Simulation summary

r2SCAN meta-GGA run on Cl substituting for W at the coincidence interface of tetragonal WSi2(110) with Si-terminated 3C-SiC(111), most stable site, one solute atom per 0.71 nm², matched at 4:9 surface cells, rotated by 0.2°, SiC strained by -1.7% and -2.5% (remark: an idealized interface, with no sites tried inside the SiC) finished: shortest Cl-Si distance from the solute = 2.19 Å, shortest Cl-C distance from the solute = 2.85 Å, Bader charge of the Cl solute = -0.95 e, Hirshfeld magnetic moment of the Cl solute = 0.00 μB, Voronoi volume of the Cl solute = 16.3 Å³
rev-vdW-DF2 run on α-cristobalite SiO2(101) (4.9 single silanols/nm²), ordered monolayer of the silanetriol C11H24O3Si (O-H* + R-Si(OH)3 → O-Si(OH)2R* + H2O, R = undec-10-enyl) (remark: not checked against measurements; the silanes aren't cross-linked; a small difference, which magnifies errors) finished: reaction energy per added molecule (on going from 2.45 to 4.90 per nm², negative if favourable) = -1.4 eV
rev-vdW-DF2//r2SCAN+rVV10 run on non-crystalline HfO2 with 6.7 surface OH groups per square nanometer, reaction [C5H7O2]* + HfCl4 → Cl* + [C5H7O2]HfCl3* at a full inhibitor layer of acetylacetone (enol) (bound by Hacac + OH* → C5H7O2* + H2O; 3.3 per nm²), slab cell with a surface area of 1.19 nm² (remark: not checked against measurements; in the adsorbed product the ligand only bridges to the surface; one patch of a glass that a learned potential made) finished: reaction energy (from the separated reactants to the adsorbed products) = -1.61 eV
transition-state theory on r2SCAN+rVV10 run on hydroxylated monoclinic ZrO2(-111), with 4.5 bridging OH per nm², reaction aniline → NHPh* + H* (by N-H scission), 1.33 nm² cell, gas at 10 Pa (remark: this method missed its lab check on sticking probabilities; includes a rearrangement of the surface; the product can fall back, so it assumes a further step that takes 1 s; with estimated vibrations) finished: log10 of the net rate per site in s⁻¹, ignoring competing reactions (150 °C) = -9.0, log10 of the net rate per site in s⁻¹, ignoring competing reactions (250 °C) = -7.4, log10 of the net rate per site in s⁻¹, ignoring competing reactions (350 °C) = -7.6, log10 of the net rate per site in s⁻¹, ignoring competing reactions (450 °C) = -8.5
B2GP-PLYP-D3(BJ)//ωB97X-D3(BJ) run on gas-phase dissociative ionization e⁻ + TaCl4(OMe) → TaCl3(OMe)⁺ + Cl + 2 e⁻ (remark: not checked against measurements) finished: thermochemical threshold energy at 0 K = 10.29 eV
B2GP-PLYP-D3(BJ)//ωB97X-D3(BJ) run on gas-phase dissociative electron attachment e⁻ + BH(OEt) → B(OEt)⁻ (as loosely held pieces) + H (remark: not checked against measurements) finished: thermochemical threshold energy at 0 K = 1.51 eV
DFT-LDA run on rutile TiO2 supercell (8 formula units) containing 2 oxygen vacancies and 2 Ca substituting for Ti, lowest arrangement found, stress-free, space group Amm2, the ideal rutile cell's axes a ≤ b, single domain at 0 K and fixed strain (remark: the same calculation in r2SCAN+rVV10 missed its lab check; the rutile cell is probably only metastable; the rutile cell is partly reconstructed; its symmetry isn't settled; undoped rutile TiO2 comes out much too soft) finished: lowest principal static permittivity = 10.2, middle principal static permittivity = 26.0, highest principal static permittivity = 28.3
r2SCAN on r2SCAN+rVV10 geometries run on hydroxyl-covered (0001) face of alpha-Al2O3 bearing 15.3 bridged OH groups per square nanometre, adsorbed product of the step O-H* + O-TiCl3* → (O)2TiCl2* + HCl (earlier: TiCl4 binds at O-H and loses Cl as HCl), at a coverage of 0.73/nm² (remark: the product may have lower forms) finished: shift of the vacuum level by the adsorbate (relative to the adsorbate-free surface) = 1.42 eV
r2SCAN+rVV10 run on a free-standing (001) film of 5 cation layers cut from tetragonal (P42/nmc) Hf0.5Zr0.5O2, indexed on a 3.6 × 3.6 × 5.2 Å cell, Hf and Zr in alternate planes, bare (remark: not checked against measurements) finished: mean cation Bader charge in cation layer 1 (counted from the surface, mean of both faces) = 2.59 e, mean cation Bader charge in cation layer 2 (counted from the surface, mean of both faces) = 2.66 e, mean cation Bader charge in cation layer 3 (counted from the surface, mean of both faces) = 2.67 e
r2SCAN+rVV10 run on Si(100)-(2×1):Cl with one Cl on each dimer atom, etch step (*Si)2(*SiCl)Si• + Br2(g) → (*Si)2(*SiCl)SiBr + Br(g) (the dangling bond taking Br from Br2), A = 1.18 nm² per surface cell finished: length of the new Si-Br bond in the product = 2.22 Å
r2SCAN+rVV10 run on wurtzite ZnO with Ca on 4.17% of the cation sites, stress-free, one quasi-random Zn46Ca2O48 cell finished: effective coordination number of Zn = 4.0, mean bond length of Zn = 1.969 Å, effective coordination number of Ca = 4.0, mean bond length of Ca = 2.191 Å, effective coordination number of O = 3.9, mean bond length of O = 1.973 Å
HSE06 hybrid DFT run on normal spinel magnesium aluminate, B_Mg center finished: distance from the B atom to its nearest neighbour, O (charge +1) = 1.41 Å, displacement of the B atom from the lattice site (charge +1) = 0.60 Å, distance from the B atom to its nearest neighbour, O (charge 0) = 1.53 Å, displacement of the B atom from the lattice site (charge 0) = 0.92 Å, distance from the B atom to its nearest neighbour, O (charge -1) = 1.50 Å, displacement of the B atom from the lattice site (charge -1) = 1.14 Å